product complex of the gas-phase ligand exchange Mo(CH2CHCH2)Cp(CO)2 + SiH2Cl2 → MoHCp(CO)2 + SiHCl2CH2CHCH2, S = 0 by ωB97X-D3(BJ) => Si–C distance (bond formed in the reaction) 1.87 Å, Mayer bond index of the Si-C bond that the reaction creates 1.10
amorphous In-Zn mixed oxide with a molar In-to-Zn ratio of 2:1, O atom (bonded to 4 In at 2.11 to 2.25 Å), non-defective cell, melt-quench realization 3 by r2SCAN meta-GGA (remark: such values missed their lab check; a learned potential made the glass) => ¹⁷O quadrupolar coupling constant C_Q -1.93 MHz, η (EFG) 0.79
amorphous SiOCN network in which 11% of the atoms are hydrogen (simulation cell Si40O40N18C10H14), reaction Si-C + H2S → Si-SH + H-C of one molecule with one Si-C bond, local environment of one typical 1.86 Å bond: 2 O, 1 N and 1 C around the attacked Si, 2 H and 2 Si around the departing C, with angles of 109°, 110° and 112° to the bond at the latter by rev-vdW-DF2 on r2SCAN+rVV10 geometries (remark: barely checked against measurements; the glass is a bond-switching model; probably about 0.2 eV too low, to judge by coupled cluster on molecules) => ETS (vs. free gas + empty glass) 2.60 eV, E_act with respect to the molecule's most favorable state next to the bond 3.24 eV
clean Pt(111), Mo atom (in Cl3MoO; bonded to O and 3 Cl, and to Pt of the surface) of the adsorbed product of the step MoOCl4 → MoOCl3* + Cl*, surface coverage 0.94 nm⁻² by RPBE ΔSCF on r2SCAN+rVV10 geometries (remark: not checked against measurements; the program warned about the relaxation's electronic state; the product may have lower forms; about the mean of a spin-split line; less sure for a transition metal in a compound) => work-function-corrected Mo 3d5/2 binding-energy shift (φ of the adsorbate-free surface added) relative to Mo coordinated by O and 4 Cl in the free MoOCl4 molecule -4.82 eV
Zr(NEtMe)4 adsorbed on fluorinated bixbyite Y2O3(111), with 3.1 bridging F per nm², coverage 0.52 per nm², intact by rev-vdW-DF2//r2SCAN+rVV10 (remark: not checked against measurements) => adsorption energy (negative if bound) -1.88 eV
SiO2-capped Si0.5Ge0.5(001) pseudomorphically strained to silicon, Si dangling bond (backed by two Si and one Ge, a centre of the Pb family) (charge -1; 0.7 Å into the Si0.5Ge0.5 from the interface; nearest its centre are Si at 0.0 Å, Si at 2.3 Å and Si at 2.3 Å) in a stack by PBEsol on HSE06 geometries (remark: atoms' shifts narrowly missed their lab check; one small model of the interface; the alloy is an ordered stand-in) => defect-induced initial-state O 1s binding-energy shift for one atom 3.5 Å from the defect center (higher-valued of 2 site types at that distance) -0.32 eV, defect-induced initial-state Ge 2p core-level shift for one atom 3.7 Å from the defect center -0.33 eV, defect-induced Si 2p core-level binding energy shift (initial-state approximation, mean of 2 atoms at 3.7 Å from the defect centre) -0.34 eV, defect-induced initial-state O 1s core-level shift for one atom 3.9 Å from the defect center -0.34 eV, defect-induced initial-state O 1s core-level shift for one atom 4.0 Å from the defect center -0.30 eV, defect-induced initial-state Ge 2p core-level shift for one atom 4.1 Å from the defect center -0.35 eV
V_O + N near the Al2O3/Al0.25Ga0.75N(0001) interface, 1.1 Å deep in a-Al2O3 on N-face Al0.25Ga0.75N (000-1), interface 2 by TASK (remark: one site in one model; the same calculation in HSE06 missed its lab check) => E(+1/0) − EV, with EV of Al0.25Ga0.75N 0.12 eV, E(0/-1) − EV, with EV of Al0.25Ga0.75N 1.59 eV
cubic lanthanum sesquioxide (Ia-3, cubic), Ti in an interstitial position (Ti(i)) by G0W0 from r2SCAN + r2SCAN relaxation energies (remark: a lower state may be missing; less sure for a partly filled d or f shell; r2SCAN misplaces the host's 4f levels; an unsure finite-size correction; the host's gap may be too narrow; not converged with the cell's size; not checked against measurements) => (4+/3+) level relative to the valence band maximum 3.36 eV
wurtzite aluminium nitride, Sc–vacancy defect pair (ScAl–VN), charge +3, atom: Al with 4 N at 1.82 to 2.14 Å and 3 Al at 2.61 to 2.62 Å, 2.7 Å from the defect by HSE06 ΔSCF on r2SCAN geometries (remark: such values missed their lab check, which had only other elements) => EB(Al 2p) − EB(Al 2p, perfect crystal) 1.78 eV
α-aluminum(III) oxide (R-3c, rhombohedral), Cl–Y defect pair (ClO–YAl), charge 0, spin 1/2, about C1 symmetry, nucleus: Y with 8 O at 2.09 to 3.07 Å and 1 Cl at 2.44 Å, part of the defect and with the most spin by r2SCAN on HSE06 geometries (remark: this charge is never the stable one) => Voronoi spin population of the atom 0.432 electrons
amorphous In-Ga-Zn oxide (In:Ga:Zn = 2:1:1), O atom (bonded to 1 In, 1 Ga and 1 Zn; 3.44 Å from the defect) at interstitial H (charge +1; as a hydroxyl; nearest metals Zn at 2.6 Å, In at 2.7 Å, In at 3.0 Å, In at 3.0 Å and In at 3.0 Å) by r2SCAN meta-GGA (remark: such values missed their lab check; a learned potential made the glass; includes a lasting rearrangement of the glass) => ¹⁷O quadrupolar coupling constant C_Q 5.61 MHz, η (EFG) 0.40
rearranged form of bare monoclinic ZrO2(001), after adsorbing 8.4 HBr per nm², removal of one surface atom as ZrBr4(g), 1.07 nm² cell by rev-vdW-DF2//r2SCAN+rVV10 (remark: not checked against measurements; a rebuilt layer, which a real surface needn't reach; an upper bound) => energy cost of removal at the easiest site found, with any ligands abstracted from the surface 2.63 eV
reaction Sc(Me-amd)Cp2* → Sc(Me-amd)(Cp)* + (Cp)* on Al/Sc-terminated Al3Sc(111) precovered with 10.3 Sc per nm², 2.03 nm² cell, Me-amd: N,N'-dimethylacetamidinate by harmonic transition-state theory on rev-vdW-DF2 (remark: this method missed its lab check on clean surfaces' barriers; the path may rise further; only an estimate, as no saddle converged; may be too fast, as any rise to the separated fragments isn't counted) => log10 of the reactive uptake coefficient per gas-surface collision at T = 300 °C 0.0
LiF(100) facet, ligand transfer F* + SiBr(CH3)3 → Br* + SiF(CH3)3, which hands Br to a top Li atom (originally bonded to 5 F), periodic surface cell, 1.18 nm² in area by HSE06-D3(BJ)//r2SCAN+rVV10 (remark: r2SCAN+rVV10 missed its lab check on barriers) => reaction barrier with respect to the adsorbed reactant 1.31 eV, energy of the transition state relative to the isolated reactants 0.72 eV, reverse activation barrier relative to the adsorbed products 0.76 eV
rutile titanium(IV) oxide (P42/mnm, tetragonal), Cu at the Ti position (CuTi), spin-polarized, total moment 3 μB at charge state 0 and 2 μB at charge state -1 by HSE06 hybrid DFT (remark: the same atoms are lower as another defect; depends on the cell's size; such energies were too low in their lab check) => vertical emission energy for radiative electron capture at charge state 0 1.86 eV
hafnon (hafnium(IV) silicate), Cu at the Hf position (CuHf), charge +1, spin 2, about C1 symmetry, nucleus: O with 1 Si at 1.62 Å, 1 Cu at 2.06 Å and 1 Hf at 2.17 Å, 2.06 Å from the atom with the most spin by PBEsol on HSE06 geometries (remark: a lower, rearranged state exists) => isotropic ¹⁷O HFCC -11.3 MHz, ¹⁷O anisotropic HFCC A_aniso (A∥ = A_iso + 2A_aniso) -7.75 MHz, ¹⁷O quadrupolar coupling constant CQ 4.82 MHz, Voronoi spin population of the atom 0.186 electrons
amorphous Ga-Zn mixed oxide with a molar Ga-to-Zn ratio of 1:2, O atom (bonded to 5 Zn; to 4 Zn without the defect; 3.34 Å from the defect) at interstitial H (charge -1; as a hydroxyl; nearest metals Zn at 2.4 Å, Zn at 2.6 Å, Zn at 2.6 Å, Zn at 2.6 Å and Zn at 2.7 Å) by LAK on r2SCAN geometries (remark: such values missed their lab check; a learned potential made the glass; metals trap two of the electrons, and in HSE06 such forms are almost never as stable as charge +1; includes a lasting rearrangement of the glass) => ¹⁷O quadrupolar coupling constant C_Q -4.00 MHz
transition state for the gas-phase ligand-exchange reaction Rh(CH2CHCH2)(CO)2 + GeH4 → RhH(CO)2 + GeH3CH2CHCH2, S = 0 pathway, step 1 of 2 by ωB97X-D3(BJ) => Ge–C distance (bond formed in the reaction) 3.48 Å, Mayer bond index of the Ge-C bond that the reaction creates 0.03
m-HfO2(-111), clean surface, etch step *OH + *OH → *O + H2O(g) (H2O forming from OH and a neighbouring OH; once the site has reacted with 2 HF), periodic surface cell, 1.31 nm² in area by r2SCAN+rVV10 (remark: not checked against measurements; a better way to the gas may need less; other bonds change too; the reference surface relaxed to a lower form) => E_des of the gaseous product 1.94 eV
molybdenum monocarbide (P-6m2, hexagonal), Rh in an interstitial position (Rh(i)) by RPBE on r2SCAN geometries (remark: not checked against measurements; it pushes an atom of C off its site) => solution energy of Rh relative to bulk Rh 8.67 eV
gaseous Ir(allyl)2, name: bis(allyl)iridium by G0W0@ωB97X-D3(BJ)//ωB97X-D3(BJ) (remark: not checked against measurements) => binding energy of occupied level 19, counted from the highest, with levels of like energy grouped 24.9 eV, binding energy of occupied level 20, counted from the highest, with levels of like energy grouped 25.5 eV
3C-carborundum, C–C defect pair (CSi–CSi), 3C polytype, charge +1, Cs symmetry, local vibrational mode: the 5th highest of 5, mainly a stretch of C-C, in a phonon gap by r2SCAN meta-GGA => squared amplitude of the mode's normalized mass-weighted eigenvector on one C atom 1.69 Å from the defect's C 0.54, fraction of the mode's kinetic energy on the defect C whose nearest-C distance is the longer 0.10, proportion of the vibrational mode's kinetic energy localised on the carbon neighbour with the greater share among the 2 at 1.68 Å from the defect's carbon 0.05, mode localisation by kinetic energy fraction on the more weakly participating of 2 C neighbours 1.68 Å from the defect's C 0.04
amorphous 3:2:1 indium-gallium-zinc oxide, O atom (bonded to 1 Ga and 3 Zn; 2.98 Å from the defect) at interstitial H (charge +1; as a hydroxyl; nearest metals Ga at 2.4 Å, Zn at 2.5 Å, Ga at 2.8 Å, Zn at 2.9 Å and Ga at 3.1 Å) by LAK on r2SCAN geometries (remark: such values missed their lab check; a learned potential made the glass) => ¹⁷O quadrupolar coupling constant C_Q -2.04 MHz
initially bare Si(111), with adatoms and rest atoms (2×2), after adsorbing 5.9 HBr per nm², reaction HBr(g) → HBr(surface, split or whole), 1.53 nm² cell by RPBE//r2SCAN+rVV10 (remark: r2SCAN+rVV10 missed its lab check on metals; a rebuilt layer, which a real surface needn't reach) => mean energy of reaction for building up this coverage from zero -1.68 eV, mean differential reaction energy over the coverage step from 3.9 per nm² to this coverage -0.70 eV
dissociation step *CHC → *CH + *C on the Al-terminated (10-11) facet of Ni2Al3 by r2SCAN+rVV10//rev-vdW-DF2 (remark: the same calculation in rev-vdW-DF2 missed its lab check) => activation energy from the adsorbed reactant 1.39 eV
HfZrO4 (Pc), Mg on Hf's site, polar orthorhombic phase, Hf and Zr in alternate (001) planes, charge -2, C1 symmetry by r2SCAN meta-GGA => ⟨d(Mg–O)⟩ over 3 O neighbors of the defect Mg 2.102 Å, total spin moment m_spin 0 Bohr magnetons
Ca/Nb-codoped ZrO2 in the antipolar Pbca phase, 6.25 cation% Ca and 12.5 cation% Nb, unstressed, disorder represented by a single Zr26Nb4Ca2O64 quasirandom cell by HSE06 on r2SCAN+rVV10 geometries (remark: not checked against measurements) => calculated Eg (counting any defect levels) 4.2 eV
bare C54-TiSi2(001), C atom (bonded to 2 F, and to 2 Si and 2 Ti of the surface) of intact adsorbed CF2, coverage 0.64 per nm² by r2SCAN+rVV10 (remark: the thin slab distorts; the surface is metastable, as it has a lower form; at best metastable, as a reacted form is lower) => internuclear distance of the carbon-fluorine bond 1.46 Å, adsorbate–substrate bond distance d(C–Si) 1.92 Å, adsorbate–substrate bond distance d(C–Ti) 2.72 Å, height above the topmost non-hydrogen atom of the adsorbate-free surface 1.0 Å
O interstitial at the coincidence-lattice interface between C54 TiSi2(001) and N-terminated TiN(111), area per solute 1.38 nm², commensurate at 7:19 surface cells, twist angle of 4.2°, in-plane strains of -3.1% and -3.6% in TiN, lattice axes labelled a < b < c by r2SCAN meta-GGA (remark: not checked against measurements; an idealized interface, with no sites tried inside the TiN) => segregation energy of the most favorable segregation site, with respect to an interstitial site in bulk TiSi2 (negative for binding) -2.60 eV
bond scission AlI3* → AlI2* + I* on Al/Ni-terminated NiAl(110) bearing 2.4 coadsorbed dimethylaminopropoxide (dmap) per nm², 1.64 nm² cell, dmap: 1-dimethylamino-2-propoxide by harmonic transition-state theory on r2SCAN+rVV10//rev-vdW-DF2 (remark: the same calculation in rev-vdW-DF2 missed its lab check on clean surfaces' barriers; the layer has a lower arrangement that the search missed; the saddle has no imaginary mode on a rigid slab; any barrier to entering the layer is left out; may be too fast, as any rise to the separated fragments isn't counted) => log10 of the reactive sticking probability at 300 °C, assuming no blocking by the layer 0.0
Al(Me-amd)(C2H5)2 adsorbed on Al/Cu-terminated θ-CuAl2(101), Me-amd: N,N'-dimethylacetamidinate by optB88-vdW//rev-vdW-DF2 (remark: the same calculation in rev-vdW-DF2 missed its lab check) => adsorption energy E_ads (negative = bound) -1.58 eV, energy of formation from Al(s), CH4(g), NH3(g) and H2(g) 4.23 eV
amorphous InGaZnO4 of low density (4.75 g/cm³), Ga atom (bonded to 4 O; to 5 O without the defect; 2.18 Å from the defect) at an O vacancy (charge +2; the missing O was bonded to 1 In, 1 Ga and 2 Zn; nearest metals Zn at 1.9 Å, Ga at 2.2 Å, In at 2.6 Å, Zn at 2.7 Å and Zn at 3.0 Å) by r2SCAN meta-GGA (remark: not checked against measurements; a learned potential made the glass; includes a lasting rearrangement of the glass; without the cell's charged background, about 0.2 eV higher per unit of positive charge; with the core hole its sign may differ) => initial-state contribution to the Ga 1s binding energy shift from the average over Ga atoms in the defect-free film -0.05 eV, initial-state contribution to the Ga 1s binding energy shift, referenced to the same atom with no defect present -0.39 eV